With r2SCAN meta-GGA, we obtain for Al3NiPt2TiHf2 [Amm2] (remark: doubtful: the cell and its end members may not have kept one structure) an alloy formation enthalpy from the P-62m parent compounds Hf3Pt2NiAl3 and Ti3Pt2NiAl3 of 9.823 meV atom⁻¹.
With BLYP, we obtain for Al3NiPt2Ti2Hf [Amm2] (remark: doubtful: the cell and its end members may not have kept one structure) an alloy formation enthalpy from the P-62m parent compounds Hf3Pt2NiAl3 and Ti3Pt2NiAl3 of 6.658 meV atom⁻¹.